Computed values

DFT-PBEsol gives Zn2PtAg [P4/mmm] an E_f of -0.3 eV/atom. DFT-HSE06 predicts that Ti2AgAl3 [P3m1] has an E_f of -0.1 eV/atom. DFT-r2SCAN gives LaScZn2 [Fm-3m] an E_f of -0.3 eV/atom. RPA@r2SCAN gives Mo2IrRh [Pmm2] (remark: doubtful: it includes the strain energy of another functional's geometry) an E_f of -0.3 eV/atom.